Calculated properties

cubic FeNi3(110) on an orthorhombic LaYO3(001) substrate by r2SCAN+rVV10 -> shortest distance across 1.94 Å, interface dipole 1.79 eV
Nb3Te on AlN(000-1) by r2SCAN with HSE06 band edges (remark: this method failed its lab check) -> electron barrier 2.31 eV, hole barrier 3.30 eV
Ag(001)/Sb2O3(100) (valentinite structure) interface by r2SCAN+rVV10 with HSE06 band edges -> electron barrier 0.94 eV
amorphous Y0.6Hf0.4O1.7/ML MoS2 insulator-semiconductor interface by r²SCAN (remark: a learned potential made the glass; this method failed its lab check) -> insulator density 6.639 g/cm³, insulator's optical permittivity 3.904
amorphous Nb0.6P0.4O2.5 on GaN by r2SCAN with hybrid band edges (remark: a learned potential made the glass) -> hole barrier 1.398 eV
tetragonal Ga2AsP(100) [zincblende (110)]/orthorhombic Sb2S3(100) by r2SCAN+rVV10 with HSE06 band edges -> valence offset (film less substrate) 1.18 eV, conduction offset (film less substrate) 1.15 eV
Pnma LaFeO3(100) on F-43m CdTe(110) by r2SCAN+rVV10 -> work of separation 0.66 J/m², shortest distance across 2.21 Å, interface dipole -0.51 eV
orthorhombic LaLuO3(111) on a hexagonal Ru(10-11) substrate by r2SCAN+rVV10 (remark: it rests on a soft mode; an idealized interface; this method failed its lab check) -> inverse interface capacitance with relaxed ions 0.4 m²/F, added equivalent oxide thickness with relaxed ions 0.2 Å
Pm-3m ThTe(100) on P63/mmc ScTe(10-11) by r2SCAN+rVV10 -> work of separation 1.96 J/m², shortest distance across 3.08 Å, contact potential 0.38 eV
TiN(001)/Sr-terminated SrVO3(001) (cubic perovskite structure) interface by r2SCAN+rVV10 (remark: the interface didn't stay intact) -> spacing 2.22 Å
α-Co2Si(100) on a tetragonal ZrS(001) substrate by r2SCAN+rVV10 -> work of separation 3.48 J/m², shortest distance across 2.25 Å, contact potential 1.12 eV
amorphous Al2Ca2O5/GaN insulator-semiconductor interface by dielectric-dependent PBE0 (remark: a learned potential made the glass) -> calculated insulator gap 6.350 eV
Rh(111)/LaOBr(001) (matlockite structure) interface by r2SCAN+rVV10 -> spacing 2.59 Å
RuO2 contact to AlN(0001) by r²SCAN -> interface energy -3.13 J/m²
tetragonal Zr2Ni(110) on a monoclinic Ga4GeO8(20-1) substrate by r2SCAN+rVV10 (remark: this method failed a lab check: work of separation) -> work of separation 1.80 J/m²
Pnma LaBO3(011) on C2/m NiPS3(001) by r2SCAN+rVV10 -> work of separation 0.45 J/m², shortest distance across 3.02 Å, interface dipole -0.23 eV